Q: What does DFT-r2SCAN give for a Ba3CaIr2O9(010) slab [C2/c] (outermost layer half a layer of Ba2Ca2, subsurface O)?
A: The work function is 2.4 eV.